Calculated properties

Cs$_2$TlVF$_6$, thin film exposing the (110) face, about 13 Å thick, with H for the outermost F / GGA-PBEsol / electron work function: 2.97 eV
HfVS2TeSe, sheet / rVV10 / electron work function: 5.44 eV
Au$_2$Zn$_3$ (Fdd2, No. 43), (100)-oriented surface, 4.6 Å film / r2SCAN+D4 (remark: doubtful) / electron work function: 4.57 eV
Li, thin film exposing the (0001) face, about 15 Å thick, with Ag for the outermost Li / LDA / electron work function: 4.37 eV
Ni$_2$AgCuIn$_8$ (P422, No. 89), (110)-oriented surface, 9.3 Å film / BEEF-vdW / electron work function: 4.56 eV
RuCoGa$_2$ (Fm$\bar{3}$m, No. 225), (110)-oriented surface, 8.3 Å film / r2SCAN+rVV10 / electron work function: 4.89 eV
Mg$_3$Ir$_2$PtIn$_3$ (P$\bar{6}$2m, No. 189), (10$\bar{1}$0)-oriented surface, 6.6 Å film / vdW-DF-C09 / electron work function: 4.05 eV
BaPtZnIn (R3m, No. 160), (11$\bar{2}$0)-oriented surface, 6.7 Å film / r²SCAN / electron work function: 2.85 eV
MnPt$_3$ (P6$_3$/mmc, No. 194), (0001)-oriented surface, 6.8 Å film / GGA-PBEsol / electron work function: 5.44 eV
Hf$_2$VS$_3$Se$_3$ (Cm, No. 8), free-standing 2D crystal, 2 layers / LDA / electron work function: 5.95 eV
BaPdSn3 (I4mm), (100) surface, 4.9 Å film / vdW-DF-cx / electron work function: 3.51 eV
ScV2Ga4 (I4/mmm), (101) surface, 16.0 Å film / HLE17 / electron work function: 5.15 eV